Calculated properties

1. wurtzite GaN [P63mc], Fe on Ga's site next to Sn on Ga's site, charge +1, spin 5/2, about Cs symmetry, nucleus: Ga with 4 N at 1.92 to 1.97 Å, 3.23 Å from the atom with the most spin, mean of 2 alike: DD-PBE0 on HSE06 geometries (remark: the isotropic part lacks core polarization) gallium-69 contact hyperfine constant 7.71 MHz, ⁶⁹Ga anisotropic hyperfine parameter b (A∥ = a + 2b) 1.13 MHz
2. monoclinic Ga2O3, S incorporated on the O sublattice complexed with N incorporated on the O sublattice, charge 0, spin 1/2, on the O site with 3 Ga at a mean 1.91 Å and the O site with 3 Ga at a mean 1.87 Å, about C1 symmetry, nucleus: Ga with 4 O at 1.83 to 1.86 Å, 3.29 Å from the atom with the most spin: HSE06 (remark: this charge is never the stable one; the isotropic part lacks core polarization) gallium-69 contact hyperfine constant -8.26 MHz, ⁶⁹Ga anisotropic hyperfine parameter b (A∥ = a + 2b) 0.39 MHz
3. zinc-blende GaAs [F-43m], interstitial Ta, charge +2, spin 3/2, about Td symmetry, nucleus: Ga with 4 As at 2.37 to 2.54 Å and 1 Ta at 2.68 Å, 2.68 Å from the atom with the most spin, mean of 4 alike: DD-PBE0 on HSE06 geometries (remark: the isotropic part lacks core polarization) gallium-69 contact hyperfine constant -11.9 MHz, ⁶⁹Ga anisotropic hyperfine parameter b (A∥ = a + 2b) 2.58 MHz